Simulation summary

r2SCAN meta-GGA gives the (10-1) surface of Mg4TiN4 (P-1) (ending in Mg over N, Mg, N, Mg and MgN) a specific surface energy of 1.44 J/m².

r2SCAN meta-GGA predicts that NdOCl(001) (P4/nmm) (terminated by Cl over Nd) has a specific surface energy of 0.26 J/m².

r2SCAN meta-GGA gives Mn₅Si₂(110) (P4₁2₁2) (terminated by Mn₈Si₂ over Mn) a specific surface energy of 1.62 J/m².

r2SCAN meta-GGA gives PrOsPO(100) (P4/nmm) (terminated by PrOsPO over PrOsPO) a specific surface energy of 1.68 J/m².

r²SCAN+U gives the (001) surface of Cs2CoO3 (Cmce) (ending in half a plane of O over Co) a specific surface energy of 0.48 J/m².

r²SCAN+U gives CoTiWO₆(21̄1̄4) (P3̄1c) (terminated by a half-occupied layer of O over O, a half-occupied layer of O and CoTiW) a specific surface energy of 0.77 J/m².

r2SCAN meta-GGA gives YScO₃(0001) (R3̄) (terminated by Sc over 3 O) a specific surface energy of 1.71 J/m².

r2SCAN meta-GGA predicts that Ni₅Pt₃(110) (Cmmm) (terminated by a half-occupied layer of Ni over NiPt) has a specific surface energy of 2.23 J/m².